Computed values

Crystal & Symmetry & Functional & Cell volume per atom [Å³ per atom] \\
\hline
monoclinic In7Sn3 & C2/m & DFT-r2SCAN & 28 \\
hexagonal IrRh2Sc3Sn3 & P-62m & DFT-r2SCAN & 19 \\